PW91 predicts that FeB-type TiSi(100) surface (space group Pnma, no. 62) (film thickness 6.5 Å) has a work function φ of 2.7 eV.
DFT-PBE predicts that Fe2CoAu(110) surface (space group Pmmm, no. 47) (film thickness 8.7 Å) has a mean density of states in a window of roughly ±0.2 eV centred on E_F of 0.973 states/eV per atom and a largest single-site spin moment (m_max) of 2.810 μB.
PBE+D3(BJ) predicts that a two-dimensional (2D) nanosheet of CdI2-type HfS2 (1 ML) has a cleavage energy E_cl of 0.4 J/m^2.
PW91 predicts that the neutral O interstitial (O(i)) in Si7C (space group Amm2, no. 38) (32-atom supercell, Si-rich conditions) (remark: doubtful: it includes the strain energy of another functional's geometry) has a formation energy E_f of -2.8 eV.
PET-MAD-S 1.6 (machine-learned potential) gives Hf2TiN3 (space group Immm, no. 71) a cell volume per atom of 11 Å³ per atom.
DFT-PBEsol predicts that IrTe2(010) surface (space group C2/m, no. 12) (film thickness 6.0 Å) has a mean density of states in a window of roughly ±0.2 eV centred on E_F of 0.606 states/eV per atom.
spline MEAM (force field) gives α-W(110) surface (film thickness 6.7 Å) a surface energy of 2.9 J/m^2. In experiments on W (Im-3m), the mean surface energy is 2.9 J/m².
DFT-PBE gives ordered Na0.5Li0.5Ta0.5Nb0.5O3 (space group R3, no. 146) a theoretical band gap of 3.2 eV.
DFT-PBEsol predicts that a Sb atom occupying a Si lattice site (Sb(Si)) (site 2 of 2) in SiO2 (space group P2_1, no. 4) (sublattice concentration 1/12) has a cell parameter a of 5.027 angstrom, a length of lattice vector b of 8.501 angstrom, a c of 5.059 angstrom, a mean dopant–neighbour distance over the 4 closest atoms of 1.976 angstrom and a volume change per atom of 2.212 %.
PET-OMat-S (machine-learned potential) gives Zn2CdHg3S3Te3 (space group Cm, no. 8) a transverse elastic wave velocity in the polycrystal of 1.660 km s⁻¹ and an elastic Debye temperature θ_D of 179.7 K.
DFT-PBEsol gives luzonite AlGa3As4 (space group P-43m) a volumetric mass density of 4.889 g/cm^3, a nearest-neighbor distance averaged over all atoms of 2.454 angstrom, a cell parameter a of 5.667 angstrom and a mean interatomic distance between arsenic and its 4 nearest neighbouring atoms of 2.454 angstrom.
RPBE gives a slab cut parallel to the (111) plane of Zr (thickness ≈ 10 Å, Hf substituted for the outermost Zr) a mean density of states in a window of roughly ±0.2 eV centred on E_F of 1.679 states/eV per atom.
DFT (LDA) predicts that CaMgSi (space group F-43m) has a G_H of 32.94 GPa, an isotropic Young's modulus in the Voigt–Reuss–Hill (VRH) scheme of 80.33 GPa, a ΔE_mix vs. Fm-3m Mg2Si and Fm-3m Ca2Si of -92.03 meV/atom, a Hill-averaged Poisson ratio of 0.220, an aggregate compressional wave velocity V_P of 6.619 km s⁻¹ and a transverse elastic wave velocity in the polycrystal of 3.967 km s⁻¹.
PBE+D3 gives ordered Zn0.5Cd0.5SeO3 (space group P2_1/c, no. 14) a m_e* of 0.66 m0.
PBE+D3(BJ) gives a neutral Ga vacancy defect (Vac(Ga)) in CaGa2 (space group P6_3/mmc, no. 194) (24-atom supercell, Ga-rich conditions) (remark: doubtful: it includes the strain energy of another functional's geometry) a formation energy E_f of 1.9 eV.
DFT-PBE gives Mg14HfSn (space group Amm2) a cell parameter a of 10.36 angstrom, a length of lattice vector b of 6.230 angstrom and a c of 11.19 angstrom.